Computed values

atomic Ni on Si-terminated NiSi2(111) with 10.4 Si per nm² preadsorbed, A = 1.15 nm²
functional: rev-vdW-DF2
sum of net atomic Bader charges over the adsorbate: -0.31 e
adsorption-induced work function shift Δφ: 0.05 eV
largest harmonic frequency of the adsorbed species: 194 cm-1

CH3CH(CH3)OH(ads) on Cl-precovered Ru(0001) with an Cl areal density of 5.9 × 10^14 cm⁻², A = 1.02 nm²
functional: rev-vdW-DF2
sum of net atomic Bader charges over the adsorbate: 0.07 e
adsorption-induced work function shift Δφ: -0.68 eV
largest harmonic frequency of the adsorbed species: 3539 cm-1

CH3CHI adsorbed on Rh(111) precovered with 2.5 Me-amd per nm², 1.57 nm² cell, Me-amd: N,N'-dimethylacetamidinate
functional: rev-vdW-DF2
sum of net atomic Bader charges over the adsorbate: -0.12 e
adsorption-induced work function shift Δφ: -0.04 eV
largest harmonic frequency of the adsorbed species: 3015 cm-1

CO(ads) on Br-precovered Mo(110) with an Br areal density of 6.2 × 10^14 cm⁻², A = 1.12 nm²
functional: rev-vdW-DF2
sum of net atomic Bader charges over the adsorbate: -0.54 e
adsorption-induced work function shift Δφ: 0.23 eV
largest harmonic frequency of the adsorbed species: 1824 cm-1

adsorbed cyclo-CCHCH(O)CHCH on the (100) surface of iridium
functional: rev-vdW-DF2
sum of net atomic Bader charges over the adsorbate: -0.77 e
ΔΦ upon adsorption (1 adsorbate per 1.19 nm²): -0.77 eV
largest harmonic frequency of the adsorbed species: 3070 cm-1

SiN(C(CH3)(NCH(CH3)2))(CH(CH3)2) adsorbed on Ni/Si-terminated NiSi(010) (axes b < a < c)
functional: rev-vdW-DF2
remark: the surface itself rearranges
sum of net atomic Bader charges over the adsorbate: -0.16 e
ΔΦ upon adsorption (1 adsorbate per 1.73 nm²): -1.33 eV
largest harmonic frequency of the adsorbed species: 3161 cm-1

H2 on Si-terminated Mo3Si(110) with 8.9 Cl atoms per nm² preadsorbed, A = 1.35 nm²
functional: rev-vdW-DF2
sum of net atomic Bader charges over the adsorbate: 0.00 e
adsorption-induced work function shift Δφ: 0.00 eV
largest harmonic frequency of the adsorbed species: 4284 cm-1